DFT results

FeNiZn2 (P4/mmm), (110) surface, 5.5 Å film by DFT-LDA → DOS within ~0.2 eV of EF 0.776 states/eV per atom, electron spin polarization in an energy window around EF -53.17 %, largest on-site spin moment 2.579 μ_B
4H-SiC (P63mc), Nb substituting for Si (site 1 of 2), 1 in 16 by DFT-LDA (remark: doubtful) → total spin magnetic moment of the cell 0.377 μ_B, largest on-site spin moment 0.193 μ_B
ScAu2Si(001) (Cmcm), 13.9-Å-thick slab by hybrid DFT (HSE06) (remark: doubtful: it includes the strain energy of another functional's geometry) → surface energy 1.5 J/m2
beta-ZrMo2O8, substitutional Ta on the Zr site, sublattice concentration 1/4 by HSE12 → theoretical largest energy gap near the Fermi level 3.674 eV, theoretical HOMO-LUMO gap 0.073 eV, total spin magnetic moment of the cell 1 μ_B, largest on-site spin moment 0.233 μ_B
Mn2ZnGa(110) (Fm-3m), 8.3-Å-thick slab by PBEsol+DMFT → maximum PM-phase persistent d-shell moment 3.685 μ_B, largest instantaneous d-shell moment m_inst 3.779 μ_B
MgZnGa2Al2O8 (Imm2) by MACE-MPA-0 (machine-learned potential) → arithmetic mean of the Voigt and Reuss shear moduli 83.30 GPa, Hill Young's modulus EH 215.6 GPa, max. Γ phonon freq. (computed cell) 685.9 1/cm, Poisson's ratio (Hill) 0.294, isotropic aggregate VP 7.753 km/s, transverse elastic wave velocity in the polycrystal 4.186 km/s
Mg2LaZn2Sn2, (11-20) film, about 9 Å thick (on the ordered crystal's own axes), with In for the outermost Mg by DFT (r2SCAN) → DOS within ~0.2 eV of EF 0.294 states/eV per atom
SrY3Zn4 (P4/mmm), neutral missing Y atom (site 2 of 3), 32-atom supercell, referenced to the pure elements by SevenNet-l3i5 (machine-learned potential) → formation energy 1.3 eV
SbBO3 (P-1), sheet, 4 layers by HSE06+D3(BJ) → CBM depth below vacuum 2.3 eV
chalcostibite CuSbS2 (Pnma), substitutional Ag on the Sb site, sublattice concentration 1/8 by optB88-vdW (remark: doubtful: it includes the strain energy of another functional's geometry) → substitution energy 0.7 eV
Zr4InGeN2(11-20) (P-6m2), 8.1-Å-thick slab by DFT (r2SCAN) → work function Φ 3.2 eV
Ag2CdSnSSe3 (Cm), substitutional Te on the Se site (site 2 of 2), sublattice concentration 1/12 by r2SCAN+D3(BJ) → substitution energy 0.4 eV
A15 Cr3Ir, substitutional Ag on the Ir site, sublattice concentration 1/8 by DFT (r2SCAN) → DOS within ~0.4 eV of EF 1.287 states/eV per atom
Ca3Cu8Ga3 (P-1), neutral Ca vacancy (4-fold site), 28-atom cell by DFT-LDA → DOS within ~0.4 eV of EF 0.421 states/eV per atom
Nb5As4 (I4/m), substitutional Ta on the Nb site (12-fold site), sublattice concentration 1/15 by BEEF-vdW → DOS within ~0.4 eV of EF 0.438 states/eV per atom
MgTl2ZnF6 (Fm-3m) by r2SCAN+rVV10 → theoretical largest energy gap near the Fermi level 4.412 eV, theoretical HOMO-LUMO gap 4.412 eV